DFT results

* amorphous-phase Ga<sub>2</sub>O<sub>3</sub>, Ga atom (bonded to 5 O; 3.77 Å from the defect) at an O vacancy holding two H (charge +2; as one H on metal and a hydroxyl; the missing O was bonded to 3 Ga; nearest metals Ga at 1.8 Å, Ga at 1.8 Å, Ga at 2.3 Å, Ga at 2.9 Å and Ga at 3.3 Å): r2SCAN meta-GGA (remark: such values missed their lab check; a learned potential made the glass) gallium-71 quadrupolar coupling C_Q -10.8 MHz, quadrupolar asymmetry 0.41